Simulation summary

Q: What does r²SCAN give for MoAl2 [No. 123]?
A: The density of electronic states g(E) within roughly 0.2 eV on either side of the Fermi level is 0.459 states/eV per atom, the average v_F is 4.422 10⁵ m/s, the intraband plasma frequency ω_p (isotropic average) is 3.958 eV, the ab-plane unscreened plasma frequency is 4.076 eV, the c-axis Drude plasma frequency is 3.711 eV and the orientation-averaged ρλ product is 15.61 10⁻¹⁶ Ω m².

Q: What does r²SCAN give for RhAsO4 [No. 65] (in the RhSbO4 lattice)?
A: The density of electronic states g(E) within roughly 0.2 eV on either side of the Fermi level is 0.221 states/eV per atom, the intraband plasma frequency ω_p (isotropic average) is 1.506 eV and the orientation-averaged ρλ product is 54.78 10⁻¹⁶ Ω m².

Q: What does HSE give for MgAu2Sn [No. 225]?
A: The density of electronic states g(E) within roughly 0.2 eV on either side of the Fermi level is 0.299 states/eV per atom, the average v_F is 10.98 10⁵ m/s, the C11 is 79.93 GPa, the C12 is 86.55 GPa and the C44 is 7.72 GPa.

Task: estimate the HSE result for Sc2TiAlO [No. 123].
Answer: density of electronic states g(E) within roughly 0.2 eV on either side of the Fermi level 0.505 states/eV per atom, G_Hill 74.30 GPa, E_VRH 185.6 GPa, C11 209.1 GPa, C12 45.91 GPa and C13 89.20 GPa

Q: What does rSCAN give for dimolybdenum nitride [No. 166] (pressurized to 2 GPa)?
A: The density of electronic states g(E) within roughly 0.2 eV on either side of the Fermi level is 0.537 states/eV per atom and the average v_F is 4.105 10⁵ m/s.

Task: estimate the HSE result for MoIr2Zn [No. 123].
Answer: density of electronic states g(E) within roughly 0.2 eV on either side of the Fermi level 0.368 states/eV per atom, average v_F 8.276 10⁵ m/s, G_Hill 147.5 GPa, E_VRH 373.7 GPa, C11 532.6 GPa and C12 120.3 GPa

Task: estimate the HSE result for CaNi2As2 [I4/mmm].
Answer: density of electronic states g(E) within roughly 0.2 eV on either side of the Fermi level 0.350 states/eV per atom

Q: What does optPBE-vdW give for LaYSn2 [Amm2]?
A: The density of electronic states g(E) within roughly 0.2 eV on either side of the Fermi level is 0.723 states/eV per atom and the average v_F is 3.418 10⁵ m/s.

Task: estimate the AM05 result for Zr2AuZn [No. 123].
Answer: density of electronic states g(E) within roughly 0.2 eV on either side of the Fermi level 0.982 states/eV per atom and average v_F 3.685 10⁵ m/s

Task: estimate the r²SCAN result for NbMoSeTe3 [P3m1] (-3% biaxial strain in the (0001) plane).
Answer: density of electronic states g(E) within roughly 0.2 eV on either side of the Fermi level 0.303 states/eV per atom, near-E_F spin polarization -14.63 % and largest on-site spin moment 0.508 μ_B

Q: What does r2SCAN+SOC give for Hf2TiN2 [No. 166] (under +1.12% shear between [0001] and [1-100]) (remark: doubtful: the average over energy may be far from the value at the Fermi level itself, and can even change the other way)?
A: The density of electronic states g(E) within roughly 0.2 eV on either side of the Fermi level is 0.391 states/eV per atom.

Q: What does rev-vdW-DF2 give for Hf3W3Ge2Si [P-62m] (on the lattice of Ti3W3Ge2Si)?
A: The density of electronic states g(E) within roughly 0.2 eV on either side of the Fermi level is 0.831 states/eV per atom.

Task: estimate the LDA result for RhPd [No. 187].
Answer: density of electronic states g(E) within roughly 0.2 eV on either side of the Fermi level 2.000 states/eV per atom, average v_F 2.699 10⁵ m/s, intraband plasma frequency ω_p (isotropic average) 6.439 eV, ab-plane unscreened plasma frequency 6.386 eV, c-axis Drude plasma frequency 6.544 eV and orientation-averaged ρλ product 4.754 10⁻¹⁶ Ω m²

Q: What does SOGGA give for Ti3Zn2Ga [Cmmm]?
A: The density of electronic states g(E) within roughly 0.2 eV on either side of the Fermi level is 0.916 states/eV per atom.

Q: What does r2SCAN+SOC give for TiTaMnNi [No. 216] ((001)-plane biaxial strain: -0.5%)?
A: The density of electronic states g(E) within roughly 0.2 eV on either side of the Fermi level is 1.074 states/eV per atom, the average v_F is 2.770 10⁵ m/s, the strain energy is 0.518 meV atom⁻¹ and the direction-averaged in-plane stress σ_ip (positive for tension) is -1.253 GPa.

Q: What does HSE give for Ba2Sb [Fm-3m]?
A: The density of electronic states g(E) within roughly 0.2 eV on either side of the Fermi level is 0.491 states/eV per atom and the average v_F is 5.214 10⁵ m/s.

Q: What does PBEsol+SOC give for CrFe2Pd2 [No. 139] (remark: doubtful: the result may owe much to the strain of another method's geometry)?
A: The density of electronic states g(E) within roughly 0.2 eV on either side of the Fermi level is 1.015 states/eV per atom and the largest on-site spin moment is 2.556 μ_B.

Task: estimate the GGA-PBEsol result for Mn4Pd3Ni [P4/mmm].
Answer: density of electronic states g(E) within roughly 0.2 eV on either side of the Fermi level 0.476 states/eV per atom, near-E_F spin polarization -36.53 % and largest on-site spin moment 3.943 μ_B

Q: What does r²SCAN give for GaAl3N2As2 [No. 156]?
A: The density of electronic states g(E) within roughly 0.2 eV on either side of the Fermi level is 0.068 states/eV per atom.

Task: estimate the r²SCAN result for Pd4CuIn3 [No. 123].
Answer: density of electronic states g(E) within roughly 0.2 eV on either side of the Fermi level 0.336 states/eV per atom

Q: What does r²SCAN give for Ru3Al5 [No. 38]?
A: The density of electronic states g(E) within roughly 0.2 eV on either side of the Fermi level is 0.680 states/eV per atom.

Task: estimate the AM05 result for ScTiW4 [No. 216] (in the ScTiFe4 lattice).
Answer: density of electronic states g(E) within roughly 0.2 eV on either side of the Fermi level 0.516 states/eV per atom

Task: estimate the r2SCAN+SOC result for V2Pt3Zn [No. 123] (uniaxially strained by -0.75% along [001]).
Answer: density of electronic states g(E) within roughly 0.2 eV on either side of the Fermi level 0.576 states/eV per atom, strain energy 0.643 meV atom⁻¹ and applied uniaxial stress (σ > 0 for tension) -1.937 GPa

Task: estimate the LDA result for La3AlS [No. 221].
Answer: density of electronic states g(E) within roughly 0.2 eV on either side of the Fermi level 0.677 states/eV per atom